First-principles data

Crystal & Symmetry & System & Theory & Remark & Result \\
\hline
LiIn5S4Se4 & P-42m & - & DFT (r2SCAN) & - & calculated band-gap energy 1.60 eV \\
CaAl2ZrO6 & R3 & - & GAM & - & volume 10.6 Å³/atom \\
In4AlP4As & R3m & biaxial ε_∥ = +1%, (11-20) plane & hybrid DFT (HSE06) & - & lattice constant a 4.161 Å; unit-cell parameter c 51.27 Å; calculated density 4.475 g/cm3; ⟨d_NN⟩ 2.513 Å; shortest In–neighbor distance in the first coordination shell 2.548 Å; longest In bond length in the first coordination shell 2.647 Å \\
Rh7Sn3 & C2/m & - & DFT-PBEsol & - & volume 15.3 Å³/atom \\
In3As2Sb & Immm & +2% biaxial strain in the (001) plane & DFT (LDA) & - & calculated band-gap energy 0.00 eV \\
Ba4Ni & Pm-3m & - & DFT (r2SCAN) & - & lattice constant a 6.332 Å; calculated density 3.977 g/cm3; ⟨d_NN⟩ 3.428 Å \\
LaYTa2O8 & C2 & - & MACE-MPA-0 (machine-learned potential) & without LO-TO splitting & top zone-centre optical mode 774 1/cm \\
hexagonal FeGe & P6/mmm & +2.4% uniaxial strain along [11-20] & PBEsol+DMFT & - & max. long-lived d moment (PM state) 1.291 μ_B; maximum instantaneous local moment of a d shell 2.024 μ_B; quasiparticle mass enhancement 1/Z 2.721 \\
MnSnSe4 & P2/m & UUDD spin arrangement & DFT (LDA) & - & near-Fermi-level density of states (DOS, window half-width ≈ 0.4 eV) 0.499 states/eV per atom; maximum local spin moment 2.421 μ_B \\
Ge10SiC & Cm & pressure: 1 GPa & DFT (r2SCAN) & - & near-Fermi-level density of states (DOS, window half-width ≈ 0.4 eV) 0.079 states/eV per atom \\
LaMoN2 & R-3m & - & MACE-MPA-0 (machine-learned potential) & - & bulk modulus K 201 GPa \\
Hf3V2In3 & Immm & - & MACE-MPA-0 (machine-learned potential) & - & heat of formation 0.00 eV atom⁻¹ \\
Ge3Si4C3 & R3m & at the lattice parameters of Sn3Si4C3 & WC & doubtful & near-Fermi-level density of states (DOS, window half-width ≈ 0.2 eV) 0.110 states/eV per atom \\
TaMo6 & R-3m & - & DFT-PBEsol & - & minimum optical phonon frequency ω_min at the Γ point (imaginary modes negative) 156.6 1/cm \\
SrCu & R-3m & biaxial ε_∥ = -0.75%, (0001) plane & DFT-PBEsol & - & near-Fermi-level density of states (DOS, window half-width ≈ 0.2 eV) 0.555 states/eV per atom; average electron speed at the Fermi level 4.747 10⁵ m/s; strain energy 1.156 meV/atom; mean in-plane stress (negative in compression) -0.610 GPa \\
HfZrMo4O16 & C2 & pressure: 5 GPa & B3PW91 & - & calculated E_g^dir 4.749 eV \\
Ba3SnO4 & Amm2 & - & mTASK & - & onset of the high-absorption region (α ≥ 10/μm) 3.941 eV; reflectance R at λ = 589 nm 11.25 %; n(589 nm) 2.009; imaginary part of the refractive index at 589 nm 0.000; n(193 nm) 1.975; imaginary part of the refractive index at 193 nm 0.637 \\
Mn2In3 & P4/m & at the lattice parameters of Ti2In3 & DFT-PBEsol & - & bulk modulus K 46 GPa \\
TaSnSe2 & P6_3/mmc & - & BEEF-vdW & - & calculated band-gap energy 0.00 eV \\
antiperovskite Ca3SnO & Pm-3m & -0.75% uniaxial strain along [111] & hybrid DFT (HSE06) & - & calculated E_g^dir 0.438 eV; strain energy 0.577 meV/atom; stress along the uniaxial loading direction (positive for tension) -0.965 GPa \\
CS14 & R-3m & pressure: 2 GPa & TM & doubtful & effective mass of electrons 0.53 m0 \\
MgFeCl6 & R-3 & spins alternating (10-10) planes & DFT-PBEsol & - & magnetic moment 0.00 Bohr magnetons per atom \\
NaBrF6 & R-3m & - & PBEsol+D3(BJ) & doubtful & effective mass of electrons 2.48 m0 \\
CsS3Cl & R3m & - & DFT-PBEsol & - & heat of formation -0.41 eV atom⁻¹ \\